DFT results

clean tungsten (110) surface, MoO2Cl2 adsorbed on a full inhibitor layer of aniline (bound by aniline → C6H6N* + ½ H2; 2.7 per nm²), 1.48 nm² supercell by transition-state theory on rev-vdW-DF2//r2SCAN+rVV10 (remark: not checked against measurements; with estimated vibrations) → Arrhenius activation energy of molecular desorption (400 °C) 2.30 eV, log10 of the rate constant of molecular desorption in s⁻¹ (250 °C) -4.2, log10 of the rate constant of molecular desorption in s⁻¹ (400 °C) 0.7, log10 of the rate constant of molecular desorption in s⁻¹ (550 °C) 3.9
bare TiN(100), reaction C5H13O2Si* + H2O → C5H14O3Si + H* at a full inhibitor layer of trimethoxy(propyl)silane (bound by Si(nPr)(OMe)3 → SiC5H13O2* + CH3O*; 1.7 per nm²), 1.78 nm² cell, gas at 10 Pa by transition-state theory on rev-vdW-DF2//r2SCAN+rVV10 (remark: r2SCAN+rVV10 missed its lab check on layers' densities and losses; its electronic state is in doubt; other bonds change too) → log10 of the reverse rate constant in s⁻¹ (250 °C) 2.9, Arrhenius activation energy of desorption of the gaseous product (250 °C) 0.90 eV, log10 of the rate constant of desorption of the gaseous product in s⁻¹ (250 °C) 12.5
F-terminated amorphous HfO2 (6.7 F nm⁻²), MoOCl4 adsorbed, 1.19 nm² supercell by r2SCAN+rVV10 (remark: not checked against measurements; one patch of a glass that a learned potential made; the slab has a lower form) → molecular adsorption energy (negative if bound) -1.67 eV
amorphous MoO3 with 4.1 OH per nm² (a model of molybdenum's native oxide), carrying the product of O-H* + MoO2(acac)2 → O-MoO2(acac)* + Hacac, reaction MoO2(acac)* + H2 → MoHO2* + Hacac, 1.46 nm² supercell by HSE06-D3(BJ)//r2SCAN+rVV10 (remark: not checked against measurements; one patch of a glass that a learned potential made; the precursor's own reaction is doubtful) → reaction energy (from the separated reactants to the separated products) 2.09 eV
wurtzite CoO(0001) with 5.7 bridging OH per nm² (a model of cobalt's native oxide), reaction Ru(acac)2(CO)2 → Ru(acac)(CO)2* + acac* (Ru(acac)2(CO)2 = bis(acetylacetonato)dicarbonylruthenium), 1.40 nm² cell by HSE06-D3(BJ)//r2SCAN+rVV10 (remark: r2SCAN+rVV10 missed its lab check on barriers; a lower path may exist; a lower, reacted state exists) → activation barrier (from the adsorbed state) 1.13 eV
bare Ru(10-10), reaction [C5H14NSi]* + HfCl4 → Cl* + [C5H14NSi]HfCl3* at a full inhibitor layer of (dimethylamino)trimethylsilane (bound by SiMe3(NMe2) → SiC5H14N* + ½ H2; 2.2 per nm²), 0.92 nm² cell by optB88-vdW//r2SCAN+rVV10 (remark: not checked against measurements; from a constrained structure, not a true saddle; its electronic state is in doubt; r2SCAN+rVV10's magnetism here may be an artefact) → transition-state energy (relative to the separated reactants) -0.50 eV, activation barrier (from the adsorbed state) 0.42 eV
bare Cu(100), tricarbonyl(trimethylenemethane)ruthenium adsorbed, 1.01 nm² cell by transition-state theory on rev-vdW-DF2//r2SCAN+rVV10 (remark: this method missed its lab check on desorption; the adsorbed molecule has a nearly broken bond) → Arrhenius activation energy of molecular desorption (250 °C) 1.34 eV, log10 of the rate constant of molecular desorption in s⁻¹ (150 °C) 1.4, log10 of the rate constant of molecular desorption in s⁻¹ (250 °C) 4.5, log10 of the rate constant of molecular desorption in s⁻¹ (350 °C) 6.6, log10 of the rate constant of molecular desorption in s⁻¹ (450 °C) 8.0
clean rhodium (111) surface, reaction Ru(tmm)(CO)3 → C7H5O3Ru* + H* (by C-H scission; Ru(tmm)(CO)3 = tricarbonyl(trimethylenemethane)ruthenium) at a full inhibitor layer of (dimethylamino)trimethylsilane (bound by SiMe3(NMe2) → SiC5H14N* + ½ H2; 2.0 per nm²), 0.99 nm² supercell, gas pressure 10 Pa by transition-state theory on optB88-vdW//r2SCAN+rVV10 (remark: not checked against measurements; its electronic state is in doubt; r2SCAN+rVV10's magnetism here may be an artefact; with estimated vibrations) → Arrhenius activation energy of the reaction from the adsorbed state (250 °C) 1.08 eV, log10 of the rate constant of the reaction from the adsorbed state in s⁻¹ (250 °C) 1.0, log10 of the reverse rate constant in s⁻¹ (250 °C) 7.9, log10 of the reaction probability per collision (250 °C) -8.8